Formula, Symmetry, Theory, Sommerfeld coefficient [mJ/(mol K²)]
intermetallic SrTl2, #194, PBEsol with the coupling to phonons, 2.55